Computed values

(CS2)(S12) (R-3m)
functional: r2SCAN+rVV10
bulk modulus: 12 GPa

DyBi2O4Br (P4/mmm)
functional: HSE06
remark: 4f levels left out
calculated least direct gap: 2.84 eV
calculated band gap with spin-orbit coupling: 2.12 eV

cubic SrTaO3, interstitial S (S_i)
functional: r2SCAN
remark: with one O atom pushed out of its site
volume that one added S atom takes up: 11.6 Å³

scheelite-type scandium vanadate, substitutional Ti impurity at the vanadium site (Ti_V)
functional: r2SCAN, against HSE06's band edges
defect's donor level, below the conduction-band bottom: 2.96 eV
defect's acceptor level, above the valence-band top: 1.02 eV
defect's deepest level, from the nearer band edge: 1.02 eV

orthorhombic bismuth metasilicate (Cmc21), neutral Si vacancy (V_Si), Si-rich chemical potentials
functional: r2SCAN
defect formation energy: 10.8 eV

Ca3Ni4V(SO4)8 (C2/m)
functional: r2SCAN+U
bulk modulus: 74 GPa

3C-silicon carbide (F-43m), (331) surface
functional: r2SCAN
remark: may be polar
surface energy: 3.7 J/m2
measured: SiC (phase not stated): mean surface energy 2.8 J/m² (ceramic)

SrSn2O3 (Pnma)
functional: r2SCAN
net moment: 0.0 μB/atom

Ti6Fe7Al16 (Fm-3m), (111) surface
functional: r2SCAN
surface energy: 1.9 J/m2

chalcopyrite AgAlS2 (I-42d)
functional: evGW0 from r2SCAN
least direct gap by evGW0: 3.67 eV
measured: band gap 3.13 eV (chalcopyrite)

CuTa3O8 (C2/m), (010) surface
functional: HSE06, as a correction to r2SCAN+rVV10
remark: a learned potential puts a cut that couldn't be used 0.22 J/m² lower
ionisation energy by HSE06: 7.58 eV
electron affinity by HSE06 at the most stable face: 5.03 eV

magnesium hafnate (R3c)
functional: DD-RSH-CAM
calculated band gap by DD-RSH-CAM: 8.38 eV

Sn15CH64 (P1), (01-1) surface
functional: r2SCAN+rVV10
surface energy: 0.1 J/m2

Pd3Se4 (R-3m), (0001) surface
functional: RPBE
adsorption energy of H by RPBE: 0.33 eV
adsorption energy of OOH by RPBE: 4.359 eV
adsorption energy of H less that of OOH by RPBE: -4.03 eV

ScHf2N3 (P-3m1)
functional: r2SCAN, at 300 K with vibrations
volume at 300 K with vibrations by r2SCAN: 11.61 Å³ per atom

Y2IrGa3 (Cm)
functional: r2SCAN+rVV10
energy of formation: -0.8 eV/atom

La2NBr2 (R-3m)
functional: r2SCAN+rVV10
energy of formation: -1.9 eV/atom

V2CrRe (Fm-3m), (211) surface
functional: r2SCAN
surface energy: 3.3 J/m2

NaInTe2 (Ibam), ISPIN = 1
functional: r2SCAN
density: 5.08 g/cm³
cohesive energy: 2.75 eV/atom

Ti3VC4 (Cmmm)
functional: PBEsol
net moment: 0.0 μB/atom

PbMg7Hg8O16 (C2/m)
functional: PBEsol
net moment: 0.0 μB/atom

Zn3Mn9O16 (P-4m2)
functional: r2SCAN
volume: 11 Å³/atom

lead lutetium tantalate (I4/m)
functional: HSE06
calculated band gap: 3.1 eV

LaAlH6 (R-3m)
functional: HSE06
energy of formation: -0.4 eV/atom